First-principles data

formula  case  theory  remark  threshold H ion energy for any lasting displacement damage [eV]  threshold He ion energy for any lasting displacement damage [eV]  threshold B ion energy for any lasting displacement damage [eV]  threshold F ion energy for any lasting displacement damage [eV]  threshold Ar ion energy for any lasting displacement damage [eV]  threshold As ion energy for any lasting displacement damage [eV]
InGaAs$_{2}$  knocked-on arsenic atom, CuAu-ordered zinc blende structure, bonded to 2 Ga and 2 In, 144-atom cell at 0 K, kicked about 3° off [1-1-1], 66° from pointing at a bonded neighbour, on a line that passes 2.3 Å from the As atom 3.7 Å ahead  r²SCAN molecular dynamics  not checked against measurements; from the kinematics of one head-on collision with a free atom  198  54.0  23.6  16.1  11.5  10.4